r2SCAN meta-GGA run on hexagonal Nb2Be3Al(10-10) (P63/mmc) finished: surface energy = 2.61 J/m²